Computed values

According to SOGGA11, Sr₂CuPd₃P₄ (space group P4̄m2, tetragonal) (remark: doubtful: it includes the strain energy of another functional's geometry) has a formation energy from the elements of -0.80 eV per atom.

At the r2SCAN level, NbGeC₂ (space group P3m1, trigonal) shows a formation energy from the elements of 0.20 eV per atom.

At the PBEsol level, AgIn₃Sb₂Te₂ (space group P4̄m2, tetragonal) shows a formation energy from the elements of -0.14 eV per atom.

At the PBEsol level, Fe₆Cu₃PdRu₂ (space group P4/mmm, tetragonal) shows a formation energy from the elements of 0.15 eV per atom.

At the rev-vdW-DF2 level, Hf₃Ti₃S₂Se₁₀ (space group Cm, monoclinic) shows a formation energy from the elements of -1.29 eV per atom.

At the rMS-RPBEl level, TiCu₂Al (space group P4/mmm, tetragonal) shows a formation energy from the elements of -0.25 eV per atom.

At the SevenNet-0 (machine-learned potential) level, Na2OsRuF12 (space group C2) shows a formation energy from the elements of -2.05 eV per atom.

According to PET-MAD-S 1.6+D3(BJ) (machine-learned potential), GeSbSe (space group C2/m) has a formation energy from the elements of -0.11 eV per atom.

At the HSE06+D3(BJ) level, TaPt₄S₇Se₃ (space group P3m1, trigonal) (remark: doubtful: it includes the strain energy of another functional's geometry) shows a formation energy from the elements of -0.58 eV per atom.

At the PET-MAD-S 1.6 (machine-learned potential) level, La₄Pd₃Rh (space group P1̄, triclinic) (ordered, space group P1, 25% unlike pairs) shows a formation energy from the elements of -0.85 eV per atom.

At the rMS-RPBEl level, InCoGaF₆ (space group C2, monoclinic) (remark: doubtful: it includes the strain energy of another functional's geometry) shows a formation energy from the elements of -2.02 eV per atom.

According to AM05, Nb₃TiSi₂Sn₂ (space group P3̄m1, trigonal) (ordered, space group P3̄m1, 5% unlike pairs) (remark: doubtful: it includes the strain energy of another functional's geometry) has a formation energy from the elements of -0.30 eV per atom.

At the PBEsol+D3(BJ) level, AuInSe₂ (space group R3̄m, rhombohedral) (remark: doubtful: it includes the strain energy of another functional's geometry) shows a formation energy from the elements of -0.21 eV per atom.

At the HSE06 level, Pb₃SnCd₂Te₆ (space group P3̄m1, trigonal) (ordered, space group P3̄m1, 0% unlike pairs) shows a formation energy from the elements of -0.40 eV per atom.

According to HSE06, La4Zn4Mg3In (space group Pm) has a formation energy from the elements of -0.32 eV per atom.

At the r2SCAN level, Ag₂SnGeSi₂P₆ (space group P1, triclinic) (ordered, space group P1, 50% unlike pairs) shows a formation energy from the elements of -0.08 eV per atom.

According to HSE06+D3(BJ), Mo2ReS3Se3 (space group Cm) (remark: doubtful: it includes the strain energy of another functional's geometry) has a formation energy from the elements of -0.68 eV per atom.

According to PBEsol, Ag₂NiSiTe₄ (space group I4̄2m, tetragonal) has a formation energy from the elements of -0.01 eV per atom.

According to vdW-DF2, V₂Ir₃Zn (space group P4/mmm, tetragonal) has a formation energy from the elements of -0.43 eV per atom.

According to LAK, CoNi (space group R3̄m, rhombohedral) (remark: doubtful: it includes the strain energy of another functional's geometry) has a formation energy from the elements of 0.05 eV per atom.

At the HSE06 level, Rb2KCrI6 (space group P-3m1) shows a formation energy from the elements of -1.30 eV per atom.

According to r2SCAN+D3(BJ), Si₂H₄O₂SSe (space group Pc, monoclinic) has a formation energy from the elements of -0.50 eV per atom.

At the PBEsol level, Cs₂GeCl₃Br (space group I4mm, tetragonal) shows a formation energy from the elements of -1.55 eV per atom.

According to r2SCAN, Zn₃Hg₂SeTe₄ (space group R3m, rhombohedral) has a formation energy from the elements of -0.41 eV per atom.